Calculated properties

We ran r²SCAN+rVV10 with HSE06 band edges on the K_{Cd} defect in ordered Mg0.75Cd0.25Te (P-43m) (alloy with an ordered atomic arrangement) (remark: a further charge may be stable; this method missed its lab check) and found that its most positive thermodynamically stable charge state is 0.00 e and its lowest stable defect charge state is -1 e.

When the Ir_{Si} defect in alpha-quartz SiO2 (charge -2, spin 1/2, about C1 symmetry, nucleus: Si with 4 O at 1.58 to 1.64 Å, 3.04 Å from the atom with the most spin) is calculated with r²SCAN on HSE06 geometries (remark: the isotropic part lacks core polarization), the isotropic hyperfine constant a(²⁹Si) is 4.83 MHz and the ²⁹Si dipolar hyperfine coupling T (A∥ = a_iso + 2T) is -0.90 MHz.

When the gas-phase abstraction TaH3Cp2 + CH3 → TaH2Cp2 + CH4 is calculated with transition-state theory with Eckart tunneling on ωB97M-V//ωB97X-D3(BJ) (remark: not checked against measurements; strong spin-orbit coupling is left out), the log10 k_HPL at 100 °C (k in cm³/molecule/s) is -14.0, the log10 k_HPL at 200 °C (k in cm³/molecule/s) is -13.7, the log10 k_HPL at 300 °C (k in cm³/molecule/s) is -13.5 and the log10 k_HPL at 400 °C (k in cm³/molecule/s) is -13.3.

When Pb on Dy's site in Dy2O3 (Ia-3) (on the 8a site with 6 O neighbours at a mean 2.28 Å) is calculated with r²SCAN with HSE06 band edges (remark: a charge may not be stable; this method missed its lab check), the lowest stable defect charge state is -2 e.

We ran DD-RSH-CAM on vanadium (V, which isn't a vacancy) on Ti's site in Pb2ZrTiO6 (R3m) (remark: this method missed its lab check on levels) and found that its ZPL of the conduction-band-to-defect transition (initial charge state 0) is 2.45 eV, its Franck–Condon relaxation energy on electron trapping by the 0 charge state is 1.51 eV, its ⟨ħω⟩ (e⁻ capture, initial q = 0) is 85 meV, its classical energy barrier to non-radiative electron capture by the defect in charge state 0 is 0.15 eV, its photoluminescence peak energy for radiative recombination of a conduction-band electron with the defect in charge state 0 is 0.94 eV and its full width at half maximum of the emission band at 300 K for electron capture at charge 0 is 0.88 eV.

We ran LAK on r²SCAN geometries on an H atom (of a hydroxyl; nearest O at 0.987 and 1.76 Å; its O has Zn at 2.00 Å (which has 4 O), Zn at 2.06 Å (4 O), Zn at 2.11 Å (4 O)) at interstitial H (charge +1; as a hydroxyl; nearest metals Zn at 2.4 Å, Zn at 2.4 Å, Zn at 2.7 Å, In at 2.8 Å and Ga at 2.9 Å) in amorphous InGaZnO4 of low density (5.24 g/cm³) (remark: such values missed their lab check, which had only other elements; a learned potential made the glass; includes a lasting rearrangement of the glass) and found that its C_Q (e²qQ/h) of ²H is 0.224 MHz and its electric field gradient asymmetry parameter is 0.09.

When a Ga atom (with a share of the trapped electrons; neighbours O at 1.92, 1.94 and 2.04 Å; nearest metal In at 2.76 Å; 1.43 Å from the defect) at an O vacancy with one H 2.8 Å away (charge -1; as H on metal; the missing O was bonded to 3 In and 1 Ga; the metals nearest to the vacant site are Ga at 1.4 Å, In at 2.0 Å, In at 2.5 Å, In at 3.6 Å and Ga at 3.9 Å) in amorphous 3:1:1 indium-gallium-zinc oxide is calculated with r²SCAN (remark: not checked against measurements; a learned potential made the glass; metals trap two of the electrons, and in HSE06 such forms are almost never as stable as charge +1; without the cell's charged background, about 0.2 eV higher per unit of positive charge; with the core hole its sign may differ), the Ga 1s XPS binding energy shift (initial-state approximation) referenced to the mean of all Ga sites in the defect-free film is 0.54 eV and the initial-state ΔBE(Ga 1s) vs. the same atom without the defect is 0.03 eV.

We ran RPBE//rev-vdW-DF2 on cyclo[CH2CH2CH2CHCH]* + * → cyclo[CH2CH2CHCHCH]* + H* on HfN(100) (Hf/N-terminated) and found that its Ea from the adsorbed reactant is 0.91 eV and its apparent activation energy relative to the gas-phase reactant is 0.76 eV.

We ran ωB97M-V//ωB97X-D3(BJ) on the Cl⁻ + TiCl3(PH3) dissociation channel of the weakly bound gas-phase adduct TiCl4(PH3)⁻ (remark: not checked against measurements; unsure, as CCSD(T) disagrees) and found that its energy change on dissociation at 0 K is 2.58 eV.

When the reaction Ni(Cp)* → Ni(cyclo[CCHCHCHCH])* + H* on Ni-terminated δ-Ni2Si(100) (axes b < a < c) is calculated with harmonic transition-state theory on RPBE//rev-vdW-DF2 (remark: an adsorbate's ring lies on the surface, and has nearly left its metal), the log10 of the reverse rate coefficient in s⁻¹ per surface site at 300 °C, for unit coverages of the reacting species is 10.5.

When Co(iPr-amd)2 adsorbed on Si-terminated CoSi2(111) precovered with 2.0 N(CH3)2 per nm² (1.49 nm² cell, iPr-amd: N,N'-diisopropylacetamidinate) is calculated with optB88-vdW//rev-vdW-DF2 (remark: the same calculation in rev-vdW-DF2 missed its lab check on clean surfaces), the Ead (negative = bound) is -1.78 eV.

When the Zn vacancy at the threading edge (a-type) dislocation in ZnO (P63mc) (Burgers vector 1/3⟨11-20⟩, line along [0001], glide plane (1-100), core structure: 8 ring, one defect per 10.4 Å of line) is calculated with HSE06 on r²SCAN geometries (remark: the same calculation in r2SCAN missed its lab check in Si; the core shifts or is rebuilt, so it depends on the defects' spacing), the segregation energy from the bulk (charge state -2) to the dislocation core (charge state -1), Fermi level at mid-gap, sign chosen so that positive means attraction is 2.47 eV, the defect–dislocation binding energy for q = 0, positive for attraction is 2.71 eV, the defect–dislocation binding energy for q = -1, positive for attraction is 2.83 eV and the defect–dislocation binding energy for q = -2, positive for attraction is 2.18 eV.

When a Zn atom (bonded to 5 O; to 4 O without the defect; 3.97 Å from the defect) at an O vacancy holding two H (charge 0; as two H on metals; the missing O was bonded to 4 In; nearest metals In at 2.2 Å, In at 2.3 Å, In at 2.4 Å, In at 2.8 Å and Zn at 3.0 Å) in amorphous In-Ga-Zn oxide (In:Ga:Zn = 2:1:3) is calculated with LAK on r²SCAN geometries (remark: such values missed their lab check; a learned potential made the glass), the zinc-67 quadrupolar coupling C_Q is -32.5 MHz.

When the gas-phase protonolysis TS for MoF6 + HBr → MoBrF5 + HF (S = 0 pathway) is calculated with ωB97X-D3(BJ), the distance between the Mo and F atoms of the bond being broken is 2.04 angstrom, the Mo-F Mayer bond order (breaking bond) is 0.58, the distance between the H and Br atoms of the bond being broken is 1.58 angstrom, the H-Br Mayer bond order (breaking bond) is 0.62, the interatomic distance R(Mo-Br) of the incipient bond is 2.82 angstrom and the Mayer bond order of the forming Mo-Br bond is 0.69.

When the reaction CH3OH* → CH3* + OH* on Mo(110) precovered with 1.7 C6H6 per nm² (1.75 nm² cell) is calculated with r²SCAN+rVV10//rev-vdW-DF2 (remark: the same calculation in rev-vdW-DF2 missed its lab check on clean surfaces' barriers; the program warned about an electronic state), the Ea from the adsorbed reactant is 0.96 eV and the reverse barrier referenced to the products adsorbed separately is 3.03 eV.

When Al3Sc (Pm-3m) (L12 structure, under a constant hydrostatic pressure of 4 GPa, in tension along [100], other stresses relaxed, stress and strain counted from the hydrostatic state) is calculated with RPBE, the true stress σ at a tensile strain of 1% is 1.85 GPa, the true stress σ at a tensile strain of 2.5% is 4.48 GPa, the true stress σ at a tensile strain of 5% is 8.31 GPa, the true stress σ at a tensile strain of 7.5% is 11.5 GPa, the true stress σ at a tensile strain of 10% is 13.6 GPa and the true stress σ at a tensile strain of 12.5% is 14.7 GPa.